A surface Ta atom (bonded to 3 N, and to O and C of the adsorbate; level with the adsorbate-free surface's top heavy atom; Ta-N 2.22 to 2.26 Å, Ta-adsorbate O 2.22 Å, Ta-adsorbate C 2.25 Å) beside reacted acetic acid (split into C2H3O (on Ta), O (on Ta) and H (on Ta)) on bare θ-TaN(0001), ending in Ta (coverage = 1.12/nm2) was studied in r²SCAN ΔSCF on r²SCAN+rVV10 geometries (remark: its lab check passed, but had no case like this; the surface is metastable, as it has a lower form; its calibration, in a metal, may not carry over; other products may be lower), where its Ta 4f7/2 core-level binding energy (CLBE, Fermi-level reference, aligned to one measured peak) equals 22.86 eV.
A surface Ta atom (bonded to 10 Ta, and to 2 O of the adsorbate; level with the adsorbate-free surface's top heavy atom) beside intact adsorbed hexafluoroacetylacetone (enol) on clean Ta(110) (coverage = 0.81/nm2) was studied in r²SCAN ΔSCF on r²SCAN+rVV10 geometries (remark: its lab check passed, but had no case like this), where its Ta 4f7/2 core-level binding energy (CLBE, Fermi-level reference, aligned to one measured peak) equals 22.34 eV, its XPS chemical shift of Ta 4f7/2 from the substrate component equals 0.78 eV, its initial-state term of ΔEB(Ta 4f7/2) relative to the substrate line equals 0.88 eV and its relaxation contribution to the Ta 4f7/2 chemical shift with respect to the substrate peak equals -0.10 eV.